formula, system, functional, remark, result
V_O near the a-HfO₂/1L-WS₂ interface, "distance to interface 2 = 4.3 Å, in a-HfO₂, Hf coordination number 4", HSE06+D3(BJ), one site in one model; this method missed its lab check, "a_iso (177Hf, atom with the most spin, q = +1) 117.4 MHz"
near-interface oxygen vacancy in the HfO₂/Ga-terminated GaAs(001) stack, "3.5 Å into the amorphous HfO2 from interface 2, the lower cation-terminated (001) face of GaAs against HfO2, at a site bonded to 2 Hf", HSE06, one site in one model; this method missed its lab check, "a_iso (177Hf, atom with the most spin, q = +1) 296.5 MHz"
V_O defect in the interface region of a-La₂O₃ on a-HfO₂, "distance to interface 2 = 5.2 Å, in a-HfO₂, Hf coordination number 3", HSE06, one site in one model; this method missed its lab check, "a_iso (177Hf, atom with the most spin, q = -2) 55.4 MHz"